Simulation summary

Crystal	Symmetry	Case	Functional	Remark	Result	lab value
As1 In5 N2 P2(100)	I-4m2, #119	7.9 Å thin film	DFT-PBEsol	-	E_vac − EF 4.69 eV	-
ordered TaS0.5Se1.5	Pm, #6	isolated sheet, 2L	PBE+D3(BJ)	-	⟨dNN⟩ 2.527 Å; vertical distance between the top and bottom atoms 9.666 Å; average interlayer spacing 6.244 Å	-
In4GaSb5	R3m	-	DFT-PBEsol	doubtful	density of states within about 0.4 eV of the Fermi energy 0.039 states/eV per atom	-
Co1 Hf1 Ni1 Si2(100)	I-4m2, #119	7.4 Å thin film	WC	-	E_vac − EF 4.51 eV	-
ordered Cd0.5Zn0.5Te	P3m1, #156	Li substitutional on Cd (Li_Cd), 11.1% Li-doped, under -0.5% (0001) epitaxial strain	DFT-HSE06	-	calculated widest DOS gap near the Fermi level EF 1.342 eV; calculated electronic gap between occupied and empty levels 0.000 eV; total spin moment ms of the cell 1 μB; largest local spin magnetic moment μ_spin 0.070 μB	-
ordered Ga0.5Al0.5P	P-4m2, #115	-	DFT-r2SCAN	-	mean atomic volume 20.6 Å³/atom	-
ordered Ta0.5Nb0.5C	P-6m2, #187	neutral missing C atom (v_C) (next to 2 Nb and 3 Ta), simulation box of 32 atoms	DFT-r2SCAN	-	mean outward displacement of first-shell atoms from the defect site -0.009 Å; largest atomic shift in the host crystal 0.097 Å	-
As2 Ga3 Sb1(11-20)	P3m1, #156	8.4 Å thin film	AM05	-	ionisation energy 4.70 eV	-
K2TaNbO6	P4/mmm	-	DFT-r2SCAN	-	calculated VBM–CBM gap 2.23 eV	KTa0.5Nb0.5O3 (alloy): band gap 3.6 eV
ordered Sc0.6In0.4N	I4/mmm, #139	-	PET-MAD-S 1.6 (machine-learned potential)	without LO-TO splitting	highest optical phonon frequency at Γ 631 cm^-1	-
O8 Pb1 Ru3	Cmmm, #65	neutral O interstitial (O_i), simulation box of 24 atoms	DFT-PBE	-	density of states within about 0.4 eV of the Fermi energy 0.627 states/eV per atom	-
C2 Nb1 V1	P-6m2, #187	neutral Nb-on-vanadium antisite (Nb_V), simulation box of 36 atoms	DFT-PBEsol	-	density of states within about 0.4 eV of the Fermi energy 0.788 states/eV per atom; spin polarization around the Fermi energy 0.16 %; largest local spin magnetic moment μ_spin 0.050 μB	-
Nb1 O4 Y1(001)	P2/c, #13	13.1 Å thin film	DFT-PBEsol	-	⟨dNN⟩ 1.945 Å; geometric slab thickness excluding atomic radii 12.60 Å; shortest nearest-neighbor distance 1.826 Å	-
Cl1 Cu1 Ga1 P1(11-20)	R3m, #160	7.7 Å thin film	revPBE+D3(BJ)	-	conduction band minimum below the vacuum level 3.31 eV	-
ordered Cs0.75Rb0.25H	Pm-3m, #221	-	SCAN	doubtful: it includes the strain energy of another functional's geometry	mixing enthalpy with respect to Fm-3m RbH and Fm-3m CsH 9.379 meV atom⁻¹	-
Se4 Sn1 Ti1	C2/m, #12	-	DFT (LDA)	-	lowest zone-center optical phonon frequency (negative if imaginary) 46.25 cm^-1	-
Ag1 Cu1 I2(11-20)	P3m1, #156	10.8 Å thin film	DFT-r2SCAN	-	surface energy per unit area 0.07 J/m2	-
MoSi2-type Ti2Zn	I4/mmm	-	LAK	-	density of states within about 0.4 eV of the Fermi energy 0.714 states/eV per atom	-
Pt3NiSiGe3	Pm	-	DFT-PBE	-	enthalpy of formation -0.45 eV atom⁻¹	-
Ni1 Sb2	Pnnm, #58	-	PET-OMat-S (machine-learned potential)	-	enthalpy of formation -0.19 eV atom⁻¹	formation enthalpy -74.1 kJ/mol, or -0.256 eV/atom (ε)
Al3 Co1	P4/mmm, #123	Au substitutional on Co (Au_Co), on 1 of 8 sublattice sites	MACE-MPA-0 (machine-learned potential)	-	substitution energy E_sub 0.78 eV	-
ZrSi2-type HfSi2(110)	-	3.6 Å thin film	DFT-PBE	doubtful	density of states within about 0.2 eV of the Fermi energy 0.661 states/eV per atom	-
ZrTi2TaVN5	Imm2	-	AM05	doubtful	enthalpy of formation -1.71 eV atom⁻¹	-
Hf1 Si6 Ta2(001)	C222, #21	19.9 Å thin film	DFT-PBEsol	-	density of states within about 0.2 eV of the Fermi energy 0.388 states/eV per atom	-